Calculations on a Ni atom occupying a Co lattice site (Ni_{Co}) in WRh2Co (No. 38) (1 of 8 replaced) with DFT (r2SCAN) yield a near-Fermi-level density of states (DOS, window half-width ≈ 0.4 eV) of 0.577 states/eV per atom, a spin polarization around the Fermi energy of -2.18 %, a total magnetic moment per cell of 9.614 Bohr magnetons and a largest atomic spin magnetic moment of 1.578 Bohr magnetons.
With DFT (LDA), we obtain for TiCu3Ni2 (No. 160) a near-Fermi-level density of states (DOS, window half-width ≈ 0.4 eV) of 0.621 states/eV per atom and an energy relative to the composition-weighted average of TiCu5 and TiNi5 in their F-43m forms of 7.202 meV/atom.
With r2SCAN+D3(BJ), we obtain for an As atom occupying a Se lattice site (As_{Se}) in BeAg2GeSe4 (No. 82) (1 of 16 replaced) a total magnetic moment per cell of 1 Bohr magnetons and a largest atomic spin magnetic moment of 0.242 Bohr magnetons.
Calculations on a (110) slab of Ru3B (No. 63) (slab thickness = 5.3 Å) with DFT (r2SCAN) yield a near-Fermi-level density of states (DOS, window half-width ≈ 0.2 eV) of 1.026 states/eV per atom.
With DFT (r2SCAN), we obtain for a Hf atom occupying a Ga lattice site (Hf_{Ga}) in WZ gallium monoarsenide (Hf doping level: 4.17%) (remark: doubtful) a total magnetic moment per cell of 0.500 Bohr magnetons and a largest atomic spin magnetic moment of 0.148 Bohr magnetons.
With DFT (r2SCAN), we obtain for a (11-20) slab of ScInAl (No. 187) (slab thickness = 7.0 Å) an average nearest-neighbour interatomic distance of 2.867 angstrom, a vertical distance between the film's topmost and bottommost nuclei of 5.062 angstrom and a minimum distance between any two atoms of 2.742 angstrom.
With DFT (r2SCAN), we obtain for a (001) slab of PdNi2P (No. 63) (slab thickness = 13.0 Å) a near-Fermi-level density of states (DOS, window half-width ≈ 0.2 eV) of 0.530 states/eV per atom.
With rev-vdW-DF2, we obtain for YSiO (No. 166) a CBM effective mass of 0.69 m₀.
With vdW-DF3-opt2, we obtain for a neutral B interstitial (B_{i}) in HfTi2AlN (No. 63) (30-atom host supercell) a near-Fermi-level density of states (DOS, window half-width ≈ 0.4 eV) of 0.564 states/eV per atom.
With DFT (LDA), we obtain for the neutral Ga vacancy (V_{Ga}) in GaAl4N5 (No. 8) (50 atoms per supercell, pure elements as reference) (remark: doubtful: it includes the strain energy of another functional's geometry) a formation energy of 8.2 eV.
With hybrid DFT (HSE06), we obtain for a neutral Mo-on-Nb antisite in TiNbMo6 (P4/mmm) (32-atom cell, from the pure elements) (remark: doubtful: it includes the strain energy of another functional's geometry) a formation energy of 0.1 eV.
With DFT (r2SCAN), we obtain for the neutral F vacancy (V_{F}) (site 4 of 4) in TlCdZrF7 (No. 63) (40-atom host supercell) a total magnetic moment per cell of 1 Bohr magnetons.
Calculations on LaY6LuSi8 (No. 8) with DFT (r2SCAN) yield a near-Fermi-level density of states (DOS, window half-width ≈ 0.4 eV) of 0.573 states/eV per atom, a VRH shear modulus G of 62.01 GPa, an E_Hill of 150.2 GPa, an energy relative to the composition-weighted average of LaY3Si4 and Y3LuSi4 in their Cm forms of -2.026 meV/atom, a Poisson's ratio (Hill) of 0.211 and an isotropic aggregate V_P of 5.807 km/s.
Calculations on Ti2TlInSn2 (Pm) with DFT (PBEsol) (remark: doubtful: the cell and its end members may not have kept one structure) yield an energy relative to the composition-weighted average of TiInSn and TiTlSn in their Cmcm forms of 30.66 meV/atom.
Calculations on neutral In on the Sc site (In_{Sc}) in ScPd5In4 (No. 123) (40-atom host supercell) with DFT (PBEsol) yield a near-Fermi-level density of states (DOS, window half-width ≈ 0.4 eV) of 0.384 states/eV per atom.
Calculations on the neutral Mg vacancy (V_{Mg}) in Mg3Zr (No. 194) (24-site supercell, μ_Zr at the Zr-rich limit) with SevenNet-l3i5 (machine-learned potential) yield a formation energy of 1.6 eV.
Calculations on a Lu atom occupying a W lattice site (Lu_{W}) in WRh3 (No. 194) (1 of 6 replaced) with r2SCAN+SOC yield a near-Fermi-level density of states (DOS, window half-width ≈ 0.4 eV) of 0.662 states/eV per atom.
Calculations on Mn substituting for Ag in Ag2ZnSnS4 (I-42m) (1 in 8) with hybrid DFT (HSE06) (remark: doubtful: the moment doesn't fit the electron count, so bands are partly filled on this k-mesh) yield a theoretical widest band gap in the vicinity of the Fermi level of 1.100 eV, a theoretical energy separation between the highest filled and lowest empty states of 0.000 eV, a total magnetic moment per cell of 4.75 Bohr magnetons and a largest atomic spin magnetic moment of 4.450 Bohr magnetons.
With DFT (r2SCAN), we obtain for a (100) slab of cobalt distannide (CoSn2) (No. 140) (slab thickness = 12.6 Å) a specific surface energy of 0.8 J/m^2.
With PBEsol+U, we obtain for KRbU2O6 (Fm-3m) a magnetic moment per atom of 0.2 μB per atom.
Calculations on Y3IrO7 (No. 63) with r2SCAN+rVV10 (remark: doubtful: it includes the strain energy of another functional's geometry) yield a ΔE_f of -3.0 eV/atom.
With DFT (LDA), we obtain for Ti6Sn2O (No. 225) a near-Fermi-level density of states (DOS, window half-width ≈ 0.4 eV) of 1.160 states/eV per atom.
With DFT (r2SCAN), we obtain for a (110) slab of Sr2AuBi (No. 225) (slab thickness = 13.9 Å) a conduction band minimum below the vacuum level of 2.9 eV.
With DFT (r2SCAN), we obtain for Fe12Ir2AlSn (No. 10) an atomic volume of 13 Å³/atom.